Simulation summary

* W₂CSi (R-3m, rhombohedral): PBE average volume per atom 13 Å³ per atom